DFT results

crystal	symmetry	functional	formation energy [eV/atom]
Co2 Mg2 O9 Ta2	#165	PBE+U	-2.76